Calculated properties

formula & symmetry & system & method & remark & electron affinity (EA) [eV] \\
\hline
corundum-type V2O3 & R-3c & (10-11) surface, 7.9 Å film & hybrid DFT (HSE06) & doubtful & 3.67 \\